Crystal, Space group, Case, Functional, Remark, Electron effective mass m* [m0]
orthorhombic Hf₂ZrTiO₈, "Pmm2, orthorhombic", at 5 GPa, optB88-vdW, doubtful: the differences between the cells may be largely numerical noise or rounding, 1.28
Hf4CoIr3Sb4, P-43m, +1.5% uniaxial strain along [111], PBEsol, -, 1.81
orthorhombic ordered Zr₀.₂₅Hf₀.₇₅O₂, "C222, orthorhombic", +2% (010) biaxial strain, PBEsol, -, 0.59
tetragonal BaCaHf₂O₆, "P4/mmm, tetragonal", -, WC, -, 0.47
cubic ordered Ga₀.₂₅Al₀.₇₅N, "P4̄3m, cubic", -, LDA, -, 0.40
rhombohedral InGaSSe, "R3m, rhombohedral", -, PBE+D3, -, 0.12
monoclinic Li₄TiCO₆, "C2, monoclinic", -, PBEsol, doubtful, 7.14
ZnCdGaAl3O8, R3m, -, LDA, -, 0.30
tetragonal LiZn₂InTe₄, "I4̄2m, tetragonal", at 0.5 GPa, PBE, -, 0.13
monoclinic Cu₆S₂HCl, "C2, monoclinic", -, PBEsol, doubtful, 0.35
vacancy-ordered double perovskite Rb₂TeCl₆, -, -3.6% (001) biaxial strain, GLLB-SC, -, 0.74
cubic PbHfO₃, "Pm3̄m, cubic", constrained to the PbTiO₃ lattice, PBEsol, -, 0.24
trigonal ordered Al₀.₅Ga₀.₅As, "P3m1, trigonal", -, PBE, -, 0.05
WSeTe, -, "two-dimensional crystal, biaxial strain ε_∥ = +1%", PBE, -, 0.35
monoclinic CdHgZn₂S₄, "Cm, monoclinic", -, PBEsol, -, 0.10
rhombohedral ordered Ge₁.₅Si₁.₅N₄, "R3̄m, rhombohedral", "+1.5% (0001) biaxial strain, out-of-plane dimension fixed", PBE, -, 0.33